DFT results

WMnFeGa (space group F-43m, cubic) | DFT-r2SCAN | mean atomic volume 12.4 Å^3/atom
Hf12Te3S (space group P1, triclinic), biaxially strained by +2.4% in the (001) plane | CHGNet 0.3.0 (machine-learned potential) | mean atomic volume 21.8 Å^3/atom